HfSc5Ru4Ga2 in I4/mmm, No. 139 | OFR2 | near-Fermi-level density of states (DOS, window half-width ≈ 0.4 eV): 0.414 states/eV per atom | enthalpy of mixing ΔH_mix from the P4/mmm end members Sc3Ru2Ga and Hf3Ru2Ga: -49.29 meV/atom
Cr2Ni5Pt in I4/mmm | r²SCAN | near-Fermi-level density of states (DOS, window half-width ≈ 0.4 eV): 1.077 states/eV per atom | maximum phonon frequency at Γ (simulation cell): 307.4 1/cm | largest on-site spin moment: 2.866 Bohr magnetons
Y6P3TeS2 in C2/m, No. 12, +1.12% shear strain between [100] and [010] | HSE06 | near-Fermi-level density of states (DOS, window half-width ≈ 0.4 eV): 0.288 states/eV per atom | strain energy per atom: 0.543 meV/atom | shearing stress: 0.669 GPa
Nb3CN2 in Amm2, No. 38 | optPBE-vdW | near-Fermi-level density of states (DOS, window half-width ≈ 0.4 eV): 0.293 states/eV per atom
CaPd2SiAs in Fmm2, No. 42 | r²SCAN | near-Fermi-level density of states (DOS, window half-width ≈ 0.4 eV): 0.431 states/eV per atom
Sn2Si2Ge3C in Cmm2, No. 35 | HSE06 | near-Fermi-level density of states (DOS, window half-width ≈ 0.4 eV): 0.078 states/eV per atom
Zr3Nb2WN6 in P3m1, No. 156 | vdW-DF2 | near-Fermi-level density of states (DOS, window half-width ≈ 0.4 eV): 0.391 states/eV per atom
TaAu2Ga in Cmmm, No. 65 | r²SCAN | near-Fermi-level density of states (DOS, window half-width ≈ 0.4 eV): 0.441 states/eV per atom | maximum phonon frequency at Γ (simulation cell): 148.2 1/cm
Ru4Zn3NiP4 in P-43m, No. 215 | PBEsol (remark: doubtful) | near-Fermi-level density of states (DOS, window half-width ≈ 0.4 eV): 0.533 states/eV per atom
BaAg3Sn in Fmm2, No. 42 | HSE06 | near-Fermi-level density of states (DOS, window half-width ≈ 0.4 eV): 0.338 states/eV per atom
HfZr2Ta3Mn6 in Cmmm, No. 65 | optB86b-vdW | near-Fermi-level density of states (DOS, window half-width ≈ 0.4 eV): 0.898 states/eV per atom | spin polarization around the Fermi energy: -16.83 % | largest on-site spin moment: 0.261 Bohr magnetons
Ti2SSeTe2 in P3m1, No. 156 | LDA | near-Fermi-level density of states (DOS, window half-width ≈ 0.4 eV): 0.531 states/eV per atom
LaMnRuP2 in I-4m2, No. 119 | HISS | near-Fermi-level density of states (DOS, window half-width ≈ 0.4 eV): 0.325 states/eV per atom
TiCuAg in P6_3/mmc, No. 194 | HSE06 | near-Fermi-level density of states (DOS, window half-width ≈ 0.4 eV): 0.602 states/eV per atom | isotropic shear modulus μ (Hill approximation): 44.87 GPa | modulus of elasticity (Hill average): 120.1 GPa | maximum phonon frequency at Γ (simulation cell): 218.6 1/cm | enthalpy of mixing ΔH_mix from the P6/mmm end members TiCu2 and TiAg2: 19.08 meV/atom | VRH Poisson's ratio: 0.339
Sc6Sb2PS3 in C2/m, No. 12 | PBEsol | near-Fermi-level density of states (DOS, window half-width ≈ 0.4 eV): 0.416 states/eV per atom | maximum phonon frequency at Γ (simulation cell): 319.6 1/cm
Rh3Pd3Zn3InGa2 in Cmm2, No. 35, at 8 GPa | PBEsol | near-Fermi-level density of states (DOS, window half-width ≈ 0.4 eV): 0.328 states/eV per atom
PtAg3 in Pm-3m, No. 221 | PBEsol | near-Fermi-level density of states (DOS, window half-width ≈ 0.4 eV): 0.326 states/eV per atom
NbPt3 in Pm-3m, No. 221 | r²SCAN+D3(BJ)-ATM | near-Fermi-level density of states (DOS, window half-width ≈ 0.4 eV): 1.096 states/eV per atom
zinc telluride in P6_3/mmc, No. 194 | TM | near-Fermi-level density of states (DOS, window half-width ≈ 0.4 eV): 0.314 states/eV per atom
Mg5CdIr4Ag2 in I4/mmm, No. 139 | r²SCAN | near-Fermi-level density of states (DOS, window half-width ≈ 0.4 eV): 0.333 states/eV per atom | maximum phonon frequency at Γ (simulation cell): 342.4 1/cm | enthalpy of mixing ΔH_mix from the P4/mmm end members Mg3Ir2Ag and Cd3Ir2Ag: 19.87 meV/atom
Co4GaAlSn2 in Pmmm, No. 47 | PBEsol | near-Fermi-level density of states (DOS, window half-width ≈ 0.4 eV): 0.538 states/eV per atom | spin polarization around the Fermi energy: -4.67 % | isotropic shear modulus μ (Hill approximation): 74.86 GPa | modulus of elasticity (Hill average): 196.2 GPa | maximum phonon frequency at Γ (simulation cell): 296.0 1/cm | largest on-site spin moment: 0.668 Bohr magnetons
Ta3Te4 in P6_3/m, No. 176 | PBEsol | near-Fermi-level density of states (DOS, window half-width ≈ 0.4 eV): 0.387 states/eV per atom | isotropic shear modulus μ (Hill approximation): 47.41 GPa | modulus of elasticity (Hill average): 116.8 GPa | c11: 112.8 GPa | c12: 36.19 GPa | c13: 54.19 GPa
Ba3Ti2S6 in I4/mmm, No. 139 | optPBE-vdW | near-Fermi-level density of states (DOS, window half-width ≈ 0.4 eV): 0.688 states/eV per atom | spin polarization around the Fermi energy: 25.57 % | largest on-site spin moment: 0.296 Bohr magnetons
Ga2Al3O8 in C2/m, No. 12, +2% biaxial strain in the (010) plane | PBEsol | near-Fermi-level density of states (DOS, window half-width ≈ 0.4 eV): 0.413 states/eV per atom | strain energy per atom: 8.374 meV/atom | direction-averaged in-plane stress σip (positive for tension): 6.572 GPa
NbVNi4 in Cmmm, No. 65 | r²SCAN | near-Fermi-level density of states (DOS, window half-width ≈ 0.4 eV): 0.635 states/eV per atom | maximum phonon frequency at Γ (simulation cell): 280.5 1/cm
WZrC2 in P-6, No. 174, on the lattice of WTiC2 | HSE06 | near-Fermi-level density of states (DOS, window half-width ≈ 0.4 eV): 0.351 states/eV per atom
WInO4 in P21/c, -1.2% uniaxial strain along [100] | PBEsol | near-Fermi-level density of states (DOS, window half-width ≈ 0.4 eV): 0.401 states/eV per atom | strain energy per atom: 0.708 meV/atom | tension-positive uniaxial stress: -1.534 GPa
ZrCrGe in I4/mmm, No. 139 | HISS | near-Fermi-level density of states (DOS, window half-width ≈ 0.4 eV): 0.278 states/eV per atom
Hf5S3Se5Te2 in P3m1, No. 156, +4.5% biaxial strain in the (0001) plane, other dimensions held | LDA | near-Fermi-level density of states (DOS, window half-width ≈ 0.4 eV): 0.207 states/eV per atom
Ga3N2Sb in Cm, No. 8 | PBEsol (remark: doubtful) | near-Fermi-level density of states (DOS, window half-width ≈ 0.4 eV): 0.179 states/eV per atom
Y5Sc3O4 in C2 | HSE12 | near-Fermi-level density of states (DOS, window half-width ≈ 0.4 eV): 0.328 states/eV per atom | enthalpy of mixing ΔH_mix from the I41/amd end members Sc2O and Y2O: 48.51 meV/atom
Tl2O2ClI in Pmm2, No. 25 | rev-vdW-DF2 | near-Fermi-level density of states (DOS, window half-width ≈ 0.4 eV): 0.152 states/eV per atom